Calculated properties

Q: What does HISS give for F on O's site in amorphous InGaZnO4 of low density (4.75 g/cm³) (at an O site originally bonded to Ga at 1.83 Å, Zn at 2.00 Å, In at 2.06 Å, Fermi level at the conduction band minimum, against ½F2 and ½O2) (remark: a learned potential made the glass; not checked against measurements; one site in one model; includes a lasting rearrangement of the glass)?
A: The energy of formation for charge state -1 is -0.26 eV.

Q: What does RPBE//rev-vdW-DF2 give for CH₃O on Cp-precovered Mo(110) (2.3 Cp/nm²) (supercell area of 1.75 nm²) (remark: the same calculation in rev-vdW-DF2 missed its lab check on clean surfaces)?
A: The formation energy referenced to gas-phase CH₄, H₂O and H₂ is 0.68 eV.

Task: estimate the RPBE//rev-vdW-DF2 result for Al(N(CH3)3) adsorbed on Rh(111) precovered with 11.9 AlF per nm² (1.01 nm² cell) (remark: the same calculation in rev-vdW-DF2 missed its lab check on clean surfaces; the layer rearranges into a higher form than its reference, and a lower one may exist; the search may have missed a lower arrangement of the layer).
Answer: formation energy relative to Al(s), CH₄(g), NH₃(g) and H₂(g) 5.44 eV and adsorption energy penalty vs. the clean surface (positive = weaker binding) 4.03 eV

Task: estimate the r²SCAN+rVV10//rev-vdW-DF2 result for the adsorption system BHOC(CF₃)(CHC(CF₃)(O)) on ruthenium (0001) (remark: the same calculation in rev-vdW-DF2 missed its lab check; some starts fell apart, so it may be short-lived).
Answer: formation energy w.r.t. BH₃(g), H₂O(g), CH₄(g), HF(g) and H₂(g) 5.53 eV

Task: estimate the rev-vdW-DF2 result for Ru(cyclo[CCHCHCHCHCH])(chd) adsorbed on Al-terminated RuAl(100) (chd: 1,3-cyclohexadiene) (remark: this method missed its lab check).
Answer: formation energy w.r.t. Ru(s) + CH₄(g) + H₂(g) 11.27 eV

Q: What does HISS give for Cl on O's site in amorphous In-Ga-Zn oxide (In:Ga:Zn = 2:3:1) (mean over sites, Fermi level at the conduction band minimum, against ½Cl2 and ½O2) (remark: a learned potential made the glass; not checked against measurements; some of its traps are shallow in r2SCAN, and may ionise in a larger cell)?
A: The energy of formation for charge state -1 is 3.13 eV.

Task: estimate the HSE06 result for V_N near the Si₃N₄/Al₀.₂₅Ga₀.₇₅N interface on the polar faces of Al₀.₂₅Ga₀.₇₅N (interface 2, Al₀.₂₅Ga₀.₇₅N (000-1) (N face)/amorphous Si₃N₄, d = 5.3 Å into the Si₃N₄, site bonded to 3 Si atoms, Fermi level at the VBM of Al₀.₂₅Ga₀.₇₅N, against N₂ molecules) (remark: one site in one model; not checked against measurements).
Answer: formation energy for a defect charge of -1 5.82 eV

Q: What does RPBE//rev-vdW-DF2 give for CHCHCHC adsorbed on Al/Ir-terminated IrAl(110) (remark: the same calculation in rev-vdW-DF2 missed its lab check)?
A: The E_form using CH₄ gas and H₂ gas as references is 6.03 eV.

Q: What does HSE06 (relaxed in HSE06) give for Cl on O's site in amorphous In-Ga-Zn oxide (In:Ga:Zn = 1:3:2) (at an O site originally bonded to Ga at 1.84 Å, Ga at 1.85 Å, Zn at 1.99 Å, Fermi level at the conduction band minimum, against ½Cl2 and ½O2) (remark: a learned potential made the glass; not checked against measurements; one site in one model)?
A: The energy of formation for charge state +1 is 2.50 eV.

Q: What does r²SCAN+rVV10//rev-vdW-DF2 give for CH₃CHNHCH₃/Ir(111) (remark: the same calculation in rev-vdW-DF2 missed its lab check)?
A: The formation energy referenced to gas-phase CH₄, NH₃ and H₂ is 1.08 eV.

Q: What does HSE06 give for a single H2O inserted into amorphous In-Ga-Zn oxide (1:2:1 cation ratio) as an intact molecule or an OH pair (at a site beside a void where it rests at charge 0 as two hydroxyls, with O bonded to Ga at 1.88 Å, In at 2.18 Å, and O bonded to Ga at 1.90 Å, In at 2.33 Å, Fermi level at the conduction band minimum, against water vapour) (remark: a learned potential made the glass; not checked against measurements, and a related check on crystals missed; without dispersion; one site in one model)?
A: The energy of formation for charge state 0 is -0.99 eV.

Q: What does RPBE//rev-vdW-DF2 give for Co(CO)₂ adsorbed on CoSi(100) exposing both Co and Si atoms (remark: the same calculation in rev-vdW-DF2 missed its lab check)?
A: The formation energy relative to Co(s), CH₄(g), H₂O(g) and H₂(g) is 2.93 eV.

Task: estimate the DD-PBE0 result for the self-trapped-hole peroxide state (q = +2) in a-In-Ga-Zn-O with In:Ga:Zn = 2:1:3 (on atoms within a few Å of an O site at the top of the valence band, originally bonded to Zn at 2.00 Å, Zn at 2.00 Å, Zn at 2.05 Å, In at 2.14 Å, Fermi level at the conduction band minimum, against the perfect film) (remark: a learned potential made the glass; not checked against measurements, and a related check on crystals missed; one site in one model).
Answer: energy of formation for charge state +2 3.53 eV

Task: estimate the DD-PBE0 result for an interstitial N2 molecule in amorphous In-Ga oxide (In:Ga = 1:2) (at a site beside a void where it rests at charge 0 as an N2 molecule, with N bonded to In at 2.55 Å, and N bonded to Ga at 2.12 Å, Fermi level at the conduction band minimum, against N2 gas) (remark: a learned potential made the glass; not checked against measurements; without dispersion; one site in one model).
Answer: energy of formation for charge state 0 2.22 eV

Q: What does rev-vdW-DF2 give for WHCl5 adsorbed on W(110) (remark: this method missed its lab check; a pose with a barely broken bond is lower; some starts fell apart, so it may be short-lived)?
A: The formation energy w.r.t. W(s) + HCl(g) + H₂(g) is -5.84 eV.

Q: What does DD-PBE0 give for fluorine incorporated in place of oxygen in an amorphous In-Ga-O network (In-to-Ga ratio of 1 to 5) (relative to half a molecule each of F₂ and O₂, electron chemical potential at the CBM, O site with original nearest neighbours Ga at 1.82, 1.85 Å and In at 2.13 Å) (remark: a learned potential made the glass; not checked against measurements; one site in one model)?
A: The energy of formation for charge state +1 is 0.66 eV.

Q: What does r2SCAN give for interstitial O in amorphous In-Ga-Zn oxide (In:Ga:Zn = 3:1:1) (at a site where it rests at charge 0 as a peroxide ion, with O bonded to In at 2.16 Å, In at 2.19 Å, and O bonded to In at 2.16 Å, In at 2.19 Å, Zn at 2.48 Å, Fermi level at the conduction band minimum, against ½O2) (remark: a learned potential made the glass; not checked against measurements, and a related check on crystals missed; a single hole may be bound too weakly; one site in one model)?
A: The energy of formation for charge state -1 is 0.26 eV.

Task: estimate the RPBE//rev-vdW-DF2 result for surface-bound SiN(CH₃)₂ on (210)-oriented HfSi (silicon termination, axial lengths b < c < a) (remark: the same calculation in rev-vdW-DF2 missed its lab check).
Answer: E_form using CH₄, NH₃, SiH₄ and H₂ gases as references 2.01 eV

Task: estimate the optB88-vdW//rev-vdW-DF2 result for atomic C adsorbed on Al/Ni-terminated NiAl(110) precovered with 8.5 CO per nm² (supercell area of 0.94 nm²) (remark: the same calculation in rev-vdW-DF2 missed its lab check on clean surfaces; the surface itself rearranges).
Answer: E_form using CH₄ gas and H₂ gas as references 3.12 eV and adsorption energy penalty vs. the clean surface (positive = weaker binding) 1.12 eV

Task: estimate the HSE06 result for N on O's site in amorphous In-Ga-Zn oxide (In:Ga:Zn = 4:1:1) (at an O site originally bonded to In at 2.04 Å, In at 2.09 Å, In at 2.12 Å, Fermi level at the conduction band minimum, against ½N2 and ½O2) (remark: a learned potential made the glass; not checked against measurements, and a related check on crystals missed; a single hole may be bound too weakly; one site in one model).
Answer: energy of formation for charge state 0 4.60 eV

Task: estimate the optB88-vdW//rev-vdW-DF2 result for CCHCHCHCHC adsorbed on Ru/Si-terminated CsCl-type RuSi(110) (remark: the same calculation in rev-vdW-DF2 missed its lab check).
Answer: E_form using CH₄ gas and H₂ gas as references 7.54 eV

Q: What does RPBE//rev-vdW-DF2 give for Pt(MeCp) adsorbed on Si-terminated PtSi(011) (axes b < a < c) (remark: the same calculation in rev-vdW-DF2 missed its lab check)?
A: The formation energy w.r.t. Pt(s) + CH₄(g) + H₂(g) is 6.87 eV.

Q: What does RPBE//rev-vdW-DF2 give for Al(CH3CH(CH2)CH3) adsorbed on Al-terminated Al3Ti(110) (remark: the same calculation in rev-vdW-DF2 missed its lab check)?
A: The formation energy w.r.t. Al(s) + CH₄(g) + H₂(g) is 2.81 eV.